Computed values

crystal, space group, case, method, remark, surface formation energy [J/m^2]
PbSnSeTe, R3m, "(11-20)-oriented surface, t_film = 4.4 Å", PBE, doubtful: it includes the strain energy of another functional's geometry, 0.2